At the PBEsol on HSE06 geometries level, interstitial F next to interstitial H in monoclinic ZrO2 (space group P21/c) (charge +1, spin 1/2, about C1 symmetry, nucleus: Zr with 7 O at 2.06 to 2.33 Å and 1 F at 2.25 Å, 2.23 Å from the atom with the most spin) (remark: the isotropic part is numerically unsure by about 3 MHz; the isotropic part lacks core polarization) shows an isotropic ⁹¹Zr hyperfine coupling a of 2.88 MHz.